DFT results

When Si–O bond cleavage in Si(OSiH₃)₂(OCH₃)-OSiH₃ (a cluster model of SiO₂) by HF₂⁻ in aqueous solution (3 additional explicit water molecules, 1 M etchant, associative mechanism) is calculated with ωB97M-V/SMD//B3LYP-D4 (remark: this method missed its lab check; the change with temperature is unreliable), the activation free energy at 80 °C (largest rise from the reactants or any earlier minimum) is 67.1 kJ/mol and the log10 k (Eyring, per bond, k in s⁻¹, 80 °C, 1 M etchant) is 2.9.

We ran ωB97M-V/SMD//B3LYP-D4 on the aqueous cleavage of the In-O bond of In(OH)2(H2O)-OSi(OH)3 (a cluster model of a silicate of In) by HF (3 further explicit waters, etchant at 1 mol/L, a path on which the metal first binds the new group) (remark: this method missed its lab check; the change with temperature is unreliable; the metal has fewer neighbors than in many solids, so may react far more easily than its film; the metal may hold too few waters; ωB97M-V's barriers on metals are below measured ones; forms with a further bridge, which can be much lower, were left out) and found that its activation free energy at 80 °C (largest rise from the reactants or any earlier minimum) is 38.7 kJ/mol and its log10 k (Eyring, per bond, k in s⁻¹, 80 °C, 1 M etchant) is 7.1.

We ran ωB97M-V/SMD//B3LYP-D4 on the aqueous cleavage of the Si-O bond of Si(OSiH3)3-OH (a cluster model of SiO2) by HF with HCl (3 further explicit waters, etchant at 1 mol/L, its parts already together, associative path) (remark: this method missed its lab check; the change with temperature is unreliable) and found that its activation free energy at 80 °C (largest rise from the reactants or any earlier minimum) is 75.5 kJ/mol and its log10 of the Eyring rate constant per bond (s⁻¹) at 80 °C and 1 M preassociated etchant is 1.7.

We ran ωB97M-V/SMD//B3LYP-D4 on F⁻ attack on a Si(OH)₃-OSi(OH)₃ cluster representing SiO₂ with Si–O bond rupture in aqueous medium (3 additional explicit water molecules, 1 M etchant, associative mechanism) (remark: this method missed its lab check; the change with temperature is unreliable) and found that its activation free energy at 80 °C (largest rise from the reactants or any earlier minimum) is 63.3 kJ/mol and its log10 k (Eyring, per bond, k in s⁻¹, 80 °C, 1 M etchant) is 3.5.

We ran ωB97M-V/SMD//B3LYP-D4 on the aqueous oxidation of the Si-Si bond of SiHF-Si on an edge of a ten-atom cage cut from silicon and capped with H, as on a (100) face (a cluster model of silicon) by peracetic acid (3 additional explicit water molecules, 1 M etchant, stepwise oxidation) (remark: this method missed its lab check; the change with temperature is unreliable; a structure keeps a stray imaginary mode) and found that its activation free energy at 80 °C (largest rise from the reactants or any earlier minimum) is 77.0 kJ/mol and its log10 k (Eyring, per bond, k in s⁻¹, 80 °C, 1 M etchant) is 1.5.

We ran ωB97M-V/SMD//B3LYP-D4 on Si–O bond cleavage in Si(OH)₂F-OSi(OH)₃ (a cluster model of SiO₂) by OH⁻ in aqueous solution (no further explicit waters, etchant at 1 mol/L, associative path) (remark: this method missed its lab check; the change with temperature is unreliable; with so few waters the separated reactants lie too high, so the etchant seems too reactive) and found that its activation free energy at 80 °C (largest rise from the reactants or any earlier minimum) is 38.3 kJ/mol and its log10 k (Eyring, per bond, k in s⁻¹, 80 °C, 1 M etchant) is 7.2.

We ran ωB97M-V/SMD//B3LYP-D4 on H₃PO₄-promoted Si–N hydrolysis of the silicon nitride model cluster Si(NH₂)₃-NH₂ in water (3 additional explicit water molecules, 1 M etchant, associative mechanism) (remark: this method missed its lab check; the change with temperature is unreliable; ωB97M-V's Si-N barriers are far below those from measured etch rates) and found that its activation free energy at 80 °C (largest rise from the reactants or any earlier minimum) is 40.3 kJ/mol and its activation free energy at 160 °C (largest rise from the reactants or any earlier minimum) is 44.4 kJ/mol.

We ran ωB97M-V/SMD//B3LYP-D4 on water attack on Si(SiH₃)₃-H (a cluster analogue of silicon) with Si–H bond rupture in aqueous media (associative route in pure H₂O, 3 explicit waters in addition to the reactants) (remark: this method missed its lab check; the change with temperature is unreliable) and found that its activation free energy at 80 °C (largest rise from the reactants or any earlier minimum) is 154.5 kJ/mol, its log₁₀(k_TST/s⁻¹) per bond (pure H₂O, 80 °C) is -10.0, its activation free energy at 160 °C (largest rise from the reactants or any earlier minimum) is 168.0 kJ/mol and its log₁₀(k_TST/s⁻¹) per bond (pure H₂O, 160 °C) is -7.3.

When the aqueous cleavage of the Ge-Si bond of Ge(OSiH3)3-SiH3 (a cluster model of SiGe under its native oxide) by water (direct mechanism in pure water, no adduct, 3 extra explicit H2O) is calculated with ωB97M-V/SMD//B3LYP-D4 (remark: this method missed its lab check; the change with temperature is unreliable; ωB97M-V's barriers for Ge and SiGe are far above those from measured etch rates), the activation free energy at 80 °C (largest rise from the reactants or any earlier minimum) is 192.9 kJ/mol, the log₁₀(k_TST/s⁻¹) per bond (pure H₂O, 80 °C) is -15.7, the activation free energy at 160 °C (largest rise from the reactants or any earlier minimum) is 206.5 kJ/mol and the log₁₀(k_TST/s⁻¹) per bond (pure H₂O, 160 °C) is -11.9.

When the aqueous oxidation of the Si-Si bond of Si(SiH3)(PH2)(OH)-SiH3 (a cluster model of silicon with phosphorus) by HO2⁻ (3 further explicit waters, etchant at 1 mol/L, multistep oxidation) is calculated with ωB97M-V/SMD//B3LYP-D4 (remark: this method missed its lab check; the change with temperature is unreliable), the activation free energy at 80 °C (largest rise from the reactants or any earlier minimum) is 37.8 kJ/mol and the log10 k (Eyring, per bond, k in s⁻¹, 80 °C, 1 M etchant) is 7.3.

When the aqueous cleavage of the V-O bond of VO(OH)2-OVO(OH)2 (a cluster model of V2O5) by F⁻ (3 further explicit waters, etchant at 1 mol/L, a path on which the metal first binds the new group) is calculated with ωB97M-V/SMD//B3LYP-D4 (remark: this method missed its lab check; the change with temperature is unreliable; the metal has fewer neighbors than in many solids, so may react far more easily than its film; the metal may hold too few waters; ωB97M-V's barriers on metals are below measured ones; forms with a further bridge, which can be much lower, were left out), the activation free energy at 80 °C (largest rise from the reactants or any earlier minimum) is 44.7 kJ/mol and the log10 k (Eyring, per bond, k in s⁻¹, 80 °C, 1 M etchant) is 6.3.

When the Zn(OH)(H₂O)₂-OIn(OH)₂(H₂O) + HF₂⁻ reaction in water (Zn-O cleavage, cluster model of In, Ga, Zn or Sn oxide, e.g. IGZO, ITO) (3 additional explicit H₂O, etchant at 1 mol L⁻¹, path starting with binding of the new group at the metal center) is calculated with ωB97M-V/SMD//B3LYP-D4 (remark: this method missed its lab check; the change with temperature is unreliable; the metal has fewer neighbors than in many solids, so may react far more easily than its film; the metal may hold too few waters; ωB97M-V's barriers on metals are below measured ones; forms with a further bridge, which can be much lower, were left out), the activation free energy at 80 °C (largest rise from the reactants or any earlier minimum) is 36.0 kJ/mol and the log10 k (Eyring, per bond, k in s⁻¹, 80 °C, 1 M etchant) is 7.5.

We ran ωB97M-V/SMD//B3LYP-D4 on aqueous-phase scission of the zirconium–oxygen bond in Zr(OH)₂F-OZr(OH)₃ (a molecular model for ZrO₂) by H₂O₂ (whose oxygen–oxygen bond stays intact) (3 additional explicit H₂O, etchant at 1 mol L⁻¹, path starting with binding of the new group at the metal center) (remark: this method missed its lab check; the change with temperature is unreliable; a lower path may exist; the metal has fewer neighbors than in many solids, so may react far more easily than its film; the metal may hold too few waters; ωB97M-V's barriers on metals are below measured ones; forms with a further bridge, which can be much lower, were left out) and found that its effective activation Gibbs energy at 80 °C (maximum rise above the lowest preceding minimum, reactants and off-path minima included) is 97.8 kJ/mol and its log10 k (Eyring, per bond, k in s⁻¹, 80 °C, 1 M etchant) is -1.6.

When the aqueous cleavage of the Si-N bond of Si(OPO(OH)2)(OH)2-NHSiH3 (a cluster model of nitride in phosphoric acid) by HF (3 additional explicit water molecules, 1 M etchant, associative mechanism) is calculated with ωB97M-V/SMD//B3LYP-D4 (remark: this method missed its lab check; the change with temperature is unreliable; ωB97M-V's Si-N barriers are far below those from measured etch rates), the activation free energy at 80 °C (largest rise from the reactants or any earlier minimum) is 25.7 kJ/mol and the log10 k (Eyring, per bond, k in s⁻¹, 80 °C, 1 M etchant) is 9.1.

We ran ωB97M-V/SMD//B3LYP-D4 on the aqueous cleavage of the Si-Ge bond of Si(GeH3)(OH)2-GeH3 (a cluster model of SiGe) by F⁻ with NH4⁺ (3 further explicit waters, etchant at 1 mol/L, its parts already together, associative path) (remark: this method missed its lab check; the change with temperature is unreliable; ωB97M-V's barriers for Ge and SiGe are far above those from measured etch rates) and found that its activation free energy at 80 °C (largest rise from the reactants or any earlier minimum) is 46.0 kJ/mol and its log10 of the Eyring rate constant per bond (s⁻¹) at 80 °C and 1 M preassociated etchant is 6.1.

When Ge–O bond cleavage in Ge(OH)₃-OGe(OH)₃ (a cluster model of GeO₂) by OH⁻ in aqueous solution (3 additional explicit water molecules, 1 M etchant, associative mechanism) is calculated with ωB97M-V/SMD//B3LYP-D4 (remark: this method missed its lab check; the change with temperature is unreliable), the activation free energy at 80 °C (largest rise from the reactants or any earlier minimum) is 41.1 kJ/mol and the log10 k (Eyring, per bond, k in s⁻¹, 80 °C, 1 M etchant) is 6.8.